| compound | symmetry | system | functional | remark | E − E(Cm order, 100% unlike pairs) [meV/atom] |
|---|---|---|---|---|---|
| Li2AgTaSeS3 | Cc | - | DFT (LDA) | doubtful: it includes the strain energy of another functional's geometry | 145.6 |
| Si4CSn2Ge | No. 1 | Cm ordered phase, 33% dissimilar pairs | optPBE-vdW | doubtful: it includes the strain energy of another functional's geometry | 6.000 |
| CsIBr | C2/m | C2/m order with 50% unlike pairs | DFT-r2SCAN | - | -50.49 |
| Rb4ZnCdGeSn | No. 8 | Cm ordered phase, 50% dissimilar pairs | DFT-HSE06 | doubtful: it includes the strain energy of another functional's geometry | 3.011 |